First-principles data

titanium dioxide(B) (space group C2/m), uniaxially strained by +1.5% along [001], zero transverse strain
functional: DFT-LDA
ΔE vs. the undeformed cell: 2.657 meV atom⁻¹
stress along the uniaxial loading direction (positive for tension): 4.766 GPa

CaNi2P2 (space group I4/mmm)
functional: PBEsol+SOC
electronic DOS in a window of about ±0.4 eV centered on the Fermi energy: 0.496 states/eV per atom